First-principles data

Calculations on F-doped α-Ga2O3 (R-3c) with 2.08% of the O sites substituted (1.3×10²¹ cm⁻³) (neutral dopants in a periodic supercell, undoped r2SCAN lattice parameters, without SOC) with LAK on r2SCAN geometries (remark: not checked against measurements) yield an EF − EC of 1.250 eV.

With LAK on r2SCAN geometries, we obtain for rutile GeO2 (P42/mnm) with F on 3.12% of the O sites (2.2×10²¹ cm⁻³) (periodic array of neutral dopants, at the undoped r2SCAN lattice, no spin-orbit coupling) (remark: not checked against measurements) an εF − εc for rigid undoped-host bands at matched electron concentration of 1.546 eV and a rigid-band density of states at the Fermi level of the undoped host at the same electron concentration of 3e+21 per eV per cm³.

With HSE06 on r2SCAN geometries, we obtain for Y-doped cubic SrTiO3 (Pm-3m) with 12.5% of the Sr sites substituted (2.1×10²¹ cm⁻³) (neutral dopants in a periodic supercell, undoped r2SCAN lattice parameters, without SOC) (remark: not checked against measurements; forms that distort the whole host were lower) an EF − EC of 0.267 eV.

Calculations on rutile GeO2 (P42/mnm) with Sb on 4.17% of the Ge sites (1.5×10²¹ cm⁻³) (periodic array of neutral dopants, at the undoped r2SCAN lattice, no spin-orbit coupling) with TASK on r2SCAN geometries (remark: not checked against measurements) yield an εF − εc for rigid undoped-host bands at matched electron concentration of 1.215 eV and a rigid-band density of states at the Fermi level of the undoped host at the same electron concentration of 2.4e+21 per eV per cm³.

With LAK on r2SCAN geometries, we obtain for BP (F-43m) with 3.12% of the B atoms replaced by Sn (1.3×10²¹ cm⁻³) (neutral dopants in a periodic supercell, undoped r2SCAN lattice parameters, without SOC) (remark: not checked against measurements) an EF − EC of 0.266 eV.

Calculations on Cl-doped wurtzite CdSe (P6₃mc) with Cl on 2.78% of the Se sites (4.9×10²⁰ cm⁻³) (non-SOC calculation, ordered array of charge-neutral dopants, undoped r2SCAN+rVV10 cell parameters) with LAK on r2SCAN geometries (remark: not checked against measurements) yield an EF − EC of 0.988 eV.

With TASK on r2SCAN geometries, we obtain for tetragonal SnO2 (P42/mnm) doped with 5.7×10²⁰ cm⁻³ Br (1.04% of the O sites) (neutral dopants in a periodic supercell, undoped r2SCAN lattice parameters, C2v site symmetry, without SOC) (remark: not checked against measurements; another form is close in energy, and other methods may prefer it) an EF − EC of 0.818 eV.

With TASK on r2SCAN geometries, we obtain for the P63mc phase of GaN incorporating 2.7×10²¹ Zr atoms per cm³ in place of 6.25% of its Ga atoms (neutral dopants in a periodic supercell, undoped r2SCAN lattice parameters, without SOC) (remark: not checked against measurements; dopant states pin the Fermi level, so the carrier count is an estimate) an EF − EC of 1.456 eV.

Calculations on Cl-doped wurtzite CdSe (P6₃mc) with Cl on 1.39% of the Se sites (2.4×10²⁰ cm⁻³) (non-SOC calculation, ordered array of charge-neutral dopants, undoped r2SCAN+rVV10 cell parameters) with TASK on r2SCAN geometries (remark: not checked against measurements) yield an εF − εc for rigid undoped-host bands at matched electron concentration of 0.683 eV and a rigid-band density of states at the Fermi level of the undoped host at the same electron concentration of 7.1e+20 per eV per cm³.

Calculations on BP (F-43m) with Ge on 1.56% of the B sites (6.7×10²⁰ cm⁻³) (periodic array of neutral dopants, at the undoped r2SCAN lattice, no spin-orbit coupling) with HSE06 on r2SCAN geometries (remark: not checked against measurements) yield a penetration of the Fermi level into the conduction band of the impurity-free host with as many electrons in a uniform positive background of 0.201 eV.

With HSE06 on r2SCAN geometries, we obtain for In2O3 (Ia-3) with P on 3.12% of the In sites (9.5×10²⁰ cm⁻³) (periodic array of neutral dopants, site beside 6 O, at the undoped r2SCAN lattice, site symmetry 2, no spin-orbit coupling) (remark: not checked against measurements) a penetration of the Fermi level into the conduction band of the impurity-free host with as many electrons in a uniform positive background of 1.783 eV.

Calculations on α-Ga2O3:Si (R-3c) with 1.56% of Ga replaced by Si (6.5 × 10^20 cm^-3) (neutral dopants in a periodic supercell, undoped r2SCAN lattice parameters, without SOC) with r2SCAN meta-GGA (remark: not checked against measurements) yield an εF − εc for rigid undoped-host bands at matched electron concentration of 0.883 eV and a rigid-band density of states at the Fermi level of the undoped host at the same electron concentration of 1.3e+21 per eV per cm³.

With r2SCAN meta-GGA, we obtain for In2O3 (Ia-3) doped on In sites at an atomic ratio Se/(Se + In) = 6.25% (1.9×10²¹ cm⁻³) (ordered array of neutral impurities, 6 nearest-neighbor O, pure host's r2SCAN lattice, local symmetry 1, spin-orbit coupling neglected) (remark: not checked against measurements; another form is close in energy, and other methods may prefer it) a penetration of the Fermi level into the conduction band of the impurity-free host with as many electrons in a uniform positive background of 1.702 eV.